Calculated properties

When H2(ads) → 2 H(ads) on Mo(110) with 10.7 preadsorbed F atoms per nm² (periodic surface cell of 1.12 square nanometres) is calculated with harmonic transition-state theory on r²SCAN+rVV10//rev-vdW-DF2 (remark: the same calculation in rev-vdW-DF2 missed its lab check on clean surfaces' barriers; the layer has a lower arrangement that the search missed; any barrier to entering the layer is left out), the log10 γ (reaction probability per gas-phase collision with the surface, no blocking by the layer, 300 °C) is -0.6.